At the PBEsol+DMFT at 600 K, paramagnetic level, ZrCuSiAs-type LaMnAsO (space group P4/nmm) (double counting: following, kelvin: 600) shows a calculated paramagnetic-phase band gap from dynamical mean-field theory of 0.8 eV, a max. long-lived local moment m_z (DMFT, PM phase) of 4.5 Bohr magnetons and a maximum instantaneous local moment along a single axis (DMFT) of 4.55 Bohr magnetons. In experiments on LaMnAsO (P4/nmm), the band gap is 1.0 eV (approximate).